Crystal, Symmetry, Theory, Refractive index n for 589 nm light polarised normal to (001), RI at 589 nm (along b), Refractive index at 589 nm for light polarized along a
monoclinic NpOBr2, No. 8, r2SCAN+rVV10 shifted to the HSE06 gap, 2.23, 2.28, 2.54